{"formula": "Sr2CaIn2As4", "sg": "C2/m", "xc": "HSE06 hybrid DFT", "mean atomic volume [Å^3/atom]": 30}